Computed values

compound; space group; case; functional; remark; result; measured
rhombohedral dirubidium oxide (Rb2O); R-3m; -; WC; doubtful: it includes the strain energy of another functional's geometry; formation energy -0.96 eV/atom; Rb2O (antifluorite, Fm-3m): formation enthalpy -330 kJ/mol, or -1.14 eV/atom (298 K)
tetragonal Ti3MoNi2; P4/mmm; -; r²SCAN; -; volume 14.2 Å³/atom; -
tetragonal HfTaC2; P4/mmm; -; DFT-LDA; -; calculated band gap 0.00 eV; -
tetragonal MgNb2Ni3; P4/mmm; biaxial ε∥ = +0.8%, (001) plane; r²SCAN; -; lowest optical phonon at the zone centre (negative if imaginary) 96.65 cm⁻¹; -